First-principles data

We ran PET-OMat-S (machine-learned potential) on the ordered BiTe0.5Se0.5 (11-20) surface (R-3m) (film thickness 4.7 Å) and found that its surface energy γ is 0.22 J m-2.
We ran DFT-PBE on the W2Mo (100) surface (C2/m) (film thickness 9.5 Å) and found that its surface energy γ is 3.62 J m-2.
We ran CHGNet 0.3.0 (machine-learned potential) on the (100) surface of HfWO4 (Cmmm) (6.8 Å film) and found that its surface energy γ is 0.69 J m-2.
When the (001) surface of TiNbN2 (I41/amd) (8.6 Å film) is calculated with DFT-r2SCAN, the surface energy γ is 1.41 J m-2.
When the (010) surface of PdNiSi (Amm2) (5.6 Å film) is calculated with DFT-PBEsol, the surface energy γ is 1.76 J m-2.
When the TiTaCoAl3 (010) surface (Amm2) (film thickness 3.7 Å) is calculated with MACE-MPA-0 (machine-learned potential), the surface energy γ is 1.71 J m-2.
When the (11-20) surface of CdGePAs (R3m) (8.2 Å film) is calculated with DFT-PBEsol, the surface energy γ is 0.47 J m-2.
When the TaNbO5 (010) surface (Cm) (film thickness 3.9 Å) is calculated with DFT-PBEsol (remark: doubtful: it includes the strain energy of another functional's geometry), the surface energy γ is 0.71 J m-2.
We ran PET-OMat-S (machine-learned potential) on the Co2SbAsSe2 (001) surface (P21) (film thickness 5.8 Å) and found that its surface energy γ is 0.64 J m-2.
When the Pb3Se2Te (100) surface (Immm) (film thickness 4.5 Å) is calculated with MACE-MPA-0 (machine-learned potential), the surface energy γ is 0.17 J m-2.
We ran PET-OMAD-S (machine-learned potential) on the MgC2 (001) surface (I4/mmm) (film thickness 8.4 Å) and found that its surface energy γ is 1.06 J m-2.
When the (100) surface of ZrTiGe2Si2 (C2) (6.6 Å film) is calculated with DFT-r2SCAN (remark: doubtful: it includes the strain energy of another functional's geometry), the surface energy γ is 1.59 J m-2.
We ran DFT-PBEsol on the AuSb2 (001) surface (Pa-3) (film thickness 6.8 Å) (remark: doubtful: it includes the strain energy of another functional's geometry) and found that its surface energy γ is 0.70 J m-2.
When the CdHgSTe (11-20) surface (R3m) (film thickness 6.6 Å) is calculated with DFT (LDA) (remark: doubtful: it includes the strain energy of another functional's geometry), the surface energy γ is 0.37 J m-2.
When the PtNiSi2 (010) surface (Pmc21) (film thickness 17.3 Å) is calculated with DFT-r2SCAN, the surface energy γ is 2.19 J m-2.
When the (11-20) surface of MgZnSSe (P3m1) (8.1 Å film) is calculated with RPBE (remark: doubtful: it includes the strain energy of another functional's geometry), the surface energy γ is 0.30 J m-2.
We ran DFT-PBEsol on the PbS2 (100) surface (I4/mcm) (film thickness 12.1 Å) and found that its surface energy γ is 0.43 J m-2.
When the ordered PtGe0.5Si0.5 (100) surface (Pmn21) (film thickness 5.5 Å) is calculated with optB88-vdW (remark: doubtful: it includes the strain energy of another functional's geometry), the surface energy γ is 1.39 J m-2.
When the ordered Mg0.5Zn0.5O (010) surface (C2/m) (film thickness 7.5 Å) is calculated with DFT-PBE (remark: doubtful: it includes the strain energy of another functional's geometry), the surface energy γ is 1.77 J m-2.
We ran PET-OMAD-S (machine-learned potential) on the (11-20) surface of GaAlN2 (R-3m) (7.3 Å film) and found that its surface energy γ is 2.57 J m-2.
When the ordered Ta0.25Nb0.75 (110) surface (Fm-3m) (film thickness 11.7 Å) is calculated with PET-OMAD-S (machine-learned potential), the surface energy γ is 2.19 J m-2.
We ran DFT-PBEsol on the (0001) surface of rhombohedral Sb (R-3m) (18.4 Å film) and found that its surface energy γ is 0.29 J m-2.
We ran DFT-r2SCAN on the AlBN2 (11-20) surface (P3m1) (film thickness 5.7 Å) and found that its surface energy γ is 0.20 J m-2.
We ran DFT-PBEsol on the D0a TaNi3 (001) surface (film thickness 9.0 Å) and found that its surface energy γ is 2.88 J m-2.
We ran DFT-r2SCAN on the GaSbP6 (11-20) surface (R3m) (film thickness 10.9 Å) (remark: doubtful: it includes the strain energy of another functional's geometry) and found that its surface energy γ is 0.35 J m-2.
When the LaPd2Ge2 (100) surface (I4/mmm) (film thickness 8.7 Å) is calculated with DFT-PBE (remark: doubtful: it includes the strain energy of another functional's geometry), the surface energy γ is 1.14 J m-2.
When the (100) surface of SnSi2CGe2 (Imm2) (5.4 Å film) is calculated with PET-MAD-S 1.6 (machine-learned potential), the surface energy γ is 0.83 J m-2.
We ran DFT (LDA) on the ordered NbAs0.5P0.5 (100) surface (Imm2) (film thickness 5.0 Å) and found that its surface energy γ is 2.84 J m-2.
When the CaZrCo4Si4 (010) surface (C2/m) (film thickness 5.7 Å) is calculated with DFT-PBE (remark: doubtful: it includes the strain energy of another functional's geometry), the surface energy γ is 2.14 J m-2.
We ran SevenNet-l3i5 (machine-learned potential) on the (10-10) surface of hcp Ru (P63/mmc) (7.0 Å film) and found that its surface energy γ is 2.98 J m-2.
When the (11-20) surface of In3Al2P3As2 (R3m) (8.3 Å film) is calculated with DFT (LDA) (remark: doubtful: it includes the strain energy of another functional's geometry), the surface energy γ is 0.76 J m-2.
We ran LDA+U on the VF2 (001) surface (P42/mnm) (film thickness 4.9 Å) (remark: doubtful: it includes the strain energy of another functional's geometry) and found that its surface energy γ is 1.49 J m-2.